DFT results

Lu2GeSiO7 (space group #8), neutral interstitial hydrogen, 33-atom cell, from the pure elements
functional: r²SCAN
formation energy: 2.9 eV

Mg5HfAg4 (space group P4/mmm), neutral Hf vacancy, 40-atom cell, from the pure elements
functional: GGA-PBEsol
formation energy: 1.8 eV

VWNb2S8 (space group #25), neutral niobium vacancy (site 2 of 2), 24-atom cell, from the pure elements
functional: GGA-PBEsol
remark: doubtful: it includes the strain energy of another functional's geometry
formation energy: 5.2 eV

In5Ga2P4As3 (space group Cm), neutral P vacancy (site 4 of 4), 42-atom cell, from the pure elements
functional: r²SCAN
formation energy: 3.0 eV

Hf4S5Te3 (space group Pm), neutral Hf vacancy (site 4 of 4), 24-atom cell, from the pure elements
functional: HSE06+D3(BJ)
remark: doubtful: it includes the strain energy of another functional's geometry
formation energy: 5.4 eV

Ag5Au7 (space group #12), neutral silver vacancy (next to 2 Ag and 10 Au), 36-atom cell, Au-rich
functional: PET-OMat-S (machine-learned potential)
formation energy: 0.5 eV

BaMg4Ge3 (space group P4/mmm), neutral Ge interstitial, 32-atom cell, from the pure elements
functional: optB88-vdW
remark: doubtful: it includes the strain energy of another functional's geometry
formation energy: 1.2 eV

Ga6P3As2Sb (space group #8), neutral gallium vacancy (site 5 of 6), 36-atom cell, from the pure elements
functional: PET-OMat-S (machine-learned potential)
formation energy: 2.7 eV

Ba2Ir3AgSn4 (space group P-4m2), neutral Sn vacancy (site 3 of 3), 30-atom cell, from the pure elements
functional: GGA-PBEsol
formation energy: 1.8 eV

MoW4Nb2Ta (space group #47), neutral tungsten-on-molybdenum antisite, 32-atom cell, from the pure elements
functional: r²SCAN
formation energy: 0.1 eV

Sr2IrGe (space group Amm2), neutral Ir interstitial, 32-atom cell, from the pure elements
functional: GGA-PBEsol
formation energy: 1.3 eV

Lu5Ga3O (space group Fmmm), neutral Ga vacancy (14-fold site), 36-atom cell, from the pure elements
functional: GGA-PBEsol
formation energy: 3.2 eV

Ga2In5P5As2 (space group #44), neutral indium vacancy (site 3 of 5), 28-atom cell, from the pure elements
functional: PET-MAD-S 1.6 (machine-learned potential)
formation energy: 3.5 eV

Co13V3 (space group #38), neutral cobalt vacancy (site 6 of 7), 32-atom cell, V-rich
functional: BEEF-vdW
remark: doubtful: it includes the strain energy of another functional's geometry
formation energy: 1.6 eV

Zn4Cd2S3Se3 (space group #156), neutral zinc-on-selenium antisite (site 1 of 3), 48-atom cell, from the pure elements
functional: GGA-PBEsol
formation energy: 4.1 eV

Al2PdPt2Zr3Mg (space group #8), neutral aluminum-on-platinum antisite, 27-atom cell, from the pure elements
functional: HSE
remark: doubtful: it includes the strain energy of another functional's geometry
formation energy: 1.8 eV